non-polar orthorhombic (Pbcn) HfO2 with Si on 6.25% of the cation sites, with the dopants filling adjacent cation planes in turn, normal to the polar phase's b axis (Hf30Si2O64 supercell, cell shape and volume relaxed to zero stress) was studied in r²SCAN+rVV10, where its cell volume per cation equals 35.36 Å3.

Within r²SCAN+rVV10, tetragonal (P42/nmc) HfO2 with Ba on 3.12% of the cation sites and compensating vacancies on 1.56% of the O sites (clamped to the polar phase's (111) plane at +3% biaxial strain, in its own lowest orientation, one quasi-random Hf31BaO63 cell) (remark: the tetragonal cell is distorted, and is tetragonal only on average) is found to have a cell volume per cation of 34.34 Å3 and a half the trace of the in-plane stress tensor (tensile positive) of 4.0 GPa.

Within r²SCAN+rVV10, layered hexagonal (held flat) Al0.83Sc0.17N with Lu on 16.7% of the cation sites (stress-free, one quasi-random Al32Sc8Lu8N48 cell) is found to have a cell volume per cation of 22.58 Å3 and a lattice parameter ratio c/a of 1.264.

polar orthorhombic (Pca21) Hf0.5Zr0.5O2 with La on 6.25% of the cation sites and compensating vacancies on 1.56% of the O sites (film orientation (111), -2% biaxial strain, single quasi-random Hf15Zr15La2O63 supercell, lowest unconstrained path located for switching 32 formula units) was studied in r²SCAN+rVV10, where its cell volume per cation at the saddle point equals 33.14 Å3 and its theoretical Eg (at the transition state) equals 4.19 eV.

nitrogen-doped t-ZrO2 (P42/nmc), anion-site dopant fraction 3.12%, compensating oxygen-vacancy fraction 1.56% of O sites (sharing the in-plane lattice of the polar phase's (111) film at +2% biaxial strain, in the orientation where its own energy is lowest, Zr32O61N2 computational cell) was studied in r²SCAN+rVV10 (remark: the tetragonal cell is distorted, and is tetragonal only on average), where its cell volume per cation equals 34.33 Å3 and its half the trace of the in-plane stress tensor (tensile positive) equals 3.9 GPa.

tetragonal (P42/nmc) Hf0.5Zr0.5O2 with Mn on 6.25% of the cation sites and compensating vacancies on 3.12% of the O sites (stress-free, one quasi-random Hf15Zr15Mn2O62 cell) was studied in r²SCAN+rVV10, where its cell volume per cation equals 33.16 Å3 and its net spin moment per supercell from a spin-parallel start equals 10 μB.

strontium-doped wurtzite Zn0.67Mg0.33O (8.33% of cation sites) (σ = 0, Zn28Mg16Sr4O48 SQS (one configuration), homogeneous P reversal, wurtzite → h-BN-like → inverted wurtzite) was studied in r²SCAN+rVV10, where its cell volume per cation at the saddle point equals 23.63 Å3, its (c/a)_TS equals 1.292 and its theoretical Eg (at the transition state) equals 2.03 eV.

scandium-doped wurtzite GaN (8.33% of cation sites) ((0001) epitaxial film, -1% biaxial strain, alloy modeled by one Ga44Sc4N48 SQS) was studied in r²SCAN+rVV10, where its cell volume per cation equals 22.76 Å3, its lattice parameter ratio c/a equals 1.645, its average internal parameter u equals 0.3754 and its half the trace of the in-plane stress tensor (tensile positive) equals -4.3 GPa.